Simulation summary

cubic strontium titanium trioxide (Pm-3m), neutral vacancy on the strontium sublattice, pure-element reservoirs, 40-atom supercell
functional: optB86b-vdW
remark: doubtful: it includes the strain energy of another functional's geometry
energy of formation: 9.0 eV

Hf3S5Se (P3m1), neutral native selenium interstitial, pure-element reservoirs, 36-atom supercell
functional: r2SCAN+D3(BJ)
remark: doubtful: the cell, or its vacuum, may be too small for this result
energy of formation: 2.0 eV

gallium aluminum arsenide (GaAl2As3) (P3m1), neutral vacancy on the arsenic sublattice (next to 3 Al and 1 Ga), +1% biaxial strain in the (0001) plane (cubic {111}), 54-atom supercell, referenced to the pure elements
functional: DFT-PBEsol
remark: doubtful
energy of formation: 3.7 eV

2H-tungsten(IV) selenide, neutral native selenium interstitial, biaxially strained by +2.4% in the (0001) plane, supercell of 24 atoms, selenium-rich
functional: PBE+D3(BJ)
energy of formation: 4.1 eV